According to transition-state theory on RPBE//r2SCAN+rVV10, the reaction O-H* + O-HfCl3* → (O)2HfCl2* + HCl (later ligand exchange; following O-H* + HfCl4 → O-HfCl3* + HCl; the grafted Hf is bonded to one O and one OH of the surface) on amorphous SiO2 surface with an OH density of 4.1 nm⁻² (in-plane supercell area 1.45 nm²) (remark: r2SCAN+rVV10 missed its lab check on barriers; a higher saddle may lie on the way; one patch of a glass that a learned potential made; the products lie above the transition state) has a log10 of the rate constant of crossing the barrier in s⁻¹ (100 °C) of 11.8.

According to transition-state theory on rev-vdW-DF2//r2SCAN+rVV10, the reaction SiH2(g) + CH3* → CH2(SiH3)* (insertion in a surface bond) at a surface C atom at a step's edge on otherwise H-terminated 4H-SiC(0001) with bilayer steps (co-adsorbed H on an adjacent C, slab supercell with 2.62 nm² surface area per side) (remark: not checked against measurements) has a log10 of the rate constant of crossing the barrier in s⁻¹ (from the adsorbed state, 1100 °C) of 8.7, a log10 of the rate constant of crossing the barrier in s⁻¹ (from the adsorbed state, 1350 °C) of 9.3 and a log10 of the rate constant of crossing the barrier in s⁻¹ (from the adsorbed state, 1600 °C) of 9.7.